First-principles data

Within DFT (r2SCAN), Sc4InN5 (I4/mmm, #139) is found to have a unit cell dimension a of 3.208 Å and a c-axis length of 22.79 Å. Within DFT (PBEsol), the As_Se defect in CdZn3S3Se (Pm, #6) (under +1% of biaxial strain in the (001) plane (on the ordered crystal's own axes), 1 in 4) is found to have a unit cell dimension a of 6.501 Å, a b of 3.942 Å, a c-axis length of 6.730 Å, an average bond length at the dopant site (4 nearest neighbors) of 2.415 Å and a relative change in volume per atom of 0.002 %. Zn substituting for Ga (site 4 of 4) in Ga2TeSe (P3m1) (1 in 16) was studied in PBE+D3(BJ), where its unit cell dimension a equals 3.945 Å, its c-axis length equals 15.92 Å, its average bond length at the dopant site (4 nearest neighbors) equals 2.560 Å and its relative change in volume per atom equals -1.348 %. Within DFT (PBE), HfSi5N8 (Pm, #6) is found to have a unit cell dimension a of 7.832 Å, a b of 3.005 Å and a c-axis length of 7.873 Å.